r²SCAN gives HfPd in Cmcm a Bader partial charge averaged over Hf sites of 1.66 e and a Bader partial charge averaged over Pd sites of -1.66 e. r²SCAN predicts that Nb3Co8Pt in P3m1 has a Bader partial charge averaged over Nb sites of 1.05 e, a Bader partial charge averaged over Co sites of -0.26 e and a Bader partial charge averaged over Pt sites of -1.05 e. r²SCAN predicts that MoMn2Ni9 in P4/mmm has a Bader partial charge averaged over Mo sites of 0.77 e, a Bader partial charge averaged over Mn sites of 0.69 e and a Bader partial charge averaged over Ni sites of -0.24 e. r²SCAN gives V5ZnAl4 in P4/mmm a Bader partial charge averaged over V sites of 0.32 e, a Bader partial charge averaged over Zn sites of -0.59 e and a Bader partial charge averaged over Al sites of -0.25 e. r²SCAN predicts that Cs2Pd(CO3)2 in C2/m has a Bader partial charge averaged over Cs sites of 0.90 e, a Bader partial charge averaged over Pd sites of 0.94 e, a Bader partial charge averaged over C sites of 2.32 e and a Bader partial charge averaged over O sites of -1.23 e. r²SCAN predicts that SrPdZnSb2 in P4/nmm has a Bader partial charge averaged over Sr sites of 1.45 e, a Bader partial charge averaged over Pd sites of -0.74 e, a Bader partial charge averaged over Zn sites of 0.19 e and a Bader partial charge averaged over Sb sites of -0.45 e. r²SCAN gives bcc vanadium a Bader partial charge averaged over V sites of 0.00 e. r²SCAN gives Li2MnGeSe4 in Pc a Bader partial charge averaged over Li sites of 0.88 e, a Bader partial charge averaged over Mn sites of 1.14 e, a Bader partial charge averaged over Ge sites of 1.09 e and a Bader partial charge averaged over Se sites of -1.00 e. r²SCAN predicts that MgRuGe in I4mm has a Bader partial charge averaged over Mg sites of 1.60 e, a Bader partial charge averaged over Ru sites of -1.21 e and a Bader partial charge averaged over Ge sites of -0.39 e. r²SCAN predicts that CaNiPt3B in Cmmm has a Bader partial charge averaged over Ca sites of 1.47 e, a Bader partial charge averaged over Ni sites of 0.15 e, a Bader partial charge averaged over Pt sites of -0.65 e and a Bader partial charge averaged over B sites of 0.33 e. r2SCAN+rVV10 gives Rb3AgTe2 in R-3c a Bader partial charge averaged over Rb sites of 0.78 e, a Bader partial charge averaged over Ag sites of -0.13 e and a Bader partial charge averaged over Te sites of -1.10 e. r2SCAN+U gives NaCaUCl6 in P-31c a Bader partial charge averaged over Na sites of 0.90 e, a Bader partial charge averaged over Ca sites of 1.60 e, a Bader partial charge averaged over U sites of 2.14 e and a Bader partial charge averaged over Cl sites of -0.77 e.